DFT results

crystal	symmetry	case	theory	remark	result
1T-vanadium disulfide	-	single manganese impurity atom	r2SCAN+rVV10	it replaces V	heat of solution at saturation 0.05 eV; change of volume 2.1 Å³ per solute atom; solute moment 3.0 μB
CsCl-type TiRe	-	single arsenic impurity atom	r2SCAN	it replaces Re	heat of solution at saturation 0.61 eV; change of volume 1.6 Å³ per solute atom
ScHf4N5	I4/m	dilute Si solute	r2SCAN	it replaces N	heat of solution at saturation 3.63 eV; change of volume 13.9 Å³ per solute atom
cubic PdIn	Pm-3m, #221	single arsenic impurity atom	r2SCAN	it replaces In	heat of solution at saturation 0.80 eV; change of volume 0.8 Å³ per solute atom
V2AlC MAX phase	P63/mmc	dilute Si solute	r2SCAN	it replaces Al	heat of solution at saturation 0.31 eV; change of volume -3.3 Å³ per solute atom
hexagonal pentatitanium trisilicide (Ti5Si3)	P6_3/mcm, #193	single germanium impurity atom	r2SCAN	it replaces Si	heat of solution at saturation 0.00 eV; change of volume 1.6 Å³ per solute atom
cubic MgPd2Sb	Fm-3m, #225	single nickel impurity atom	r2SCAN	it replaces Pd	heat of solution at saturation 0.55 eV; change of volume -4.8 Å³ per solute atom
tetragonal YPd5Al2	I4/mmm, #139	single niobium impurity atom	r2SCAN	it replaces Y	heat of solution at saturation 0.29 eV; change of volume -8.2 Å³ per solute atom
AlB2-type hafnium diboride	P6/mmm, #191	dilute substitutional oxygen impurity at the boron site	r2SCAN	-	heat of solution at saturation 6.04 eV; change of volume 5.6 Å³ per solute atom
MnP-type platinum silicide	-	single silver impurity atom	r2SCAN	it replaces Si	heat of solution at saturation 0.08 eV; change of volume 2.9 Å³ per solute atom
Cr6CN2	P-31m	dilute O solute on N's site	r2SCAN	-	heat of solution at saturation 1.15 eV; change of volume 2.0 Å³ per solute atom
BaNb7O9	P4/mmm	dilute Ge solute	r2SCAN	it replaces Nb	heat of solution at saturation 4.18 eV; change of volume 2.3 Å³ per solute atom
hexagonal ThRhGa	P-62m, #189	single arsenic impurity atom	r2SCAN	it replaces Ga	heat of solution at saturation 0.69 eV; change of volume -0.2 Å³ per solute atom
insizwaite (platinum dibismuthide)	-	single copper impurity atom	r2SCAN+rVV10	it replaces Pt	heat of solution at saturation 0.61 eV; change of volume -1.2 Å³ per solute atom
tetragonal LaFe9Si4	I4/mcm, #140	dilute substitutional boron impurity at the silicon site	r2SCAN	-	heat of solution at saturation 1.67 eV; change of volume -7.6 Å³ per solute atom; solute moment -0.2 μB